[PBEsol] Sn2PbGe3Se6, two-dimensional crystal (remark: doubtful): electron affinity (EA) = 3.80 eV
[PBE0@PBE] K4ZnAs2 (space group R-3m), (11-20) surface, 14.2 Å thick layer: electron affinity (EA) = 2.01 eV
[RPBE] lead dichloride, two-dimensional crystal: electron affinity (EA) = 3.97 eV
[PBE0@PBE] Li2TaNbO6 (space group R-3), (11-20) surface, 5.2 Å film: electron affinity (EA) = 2.43 eV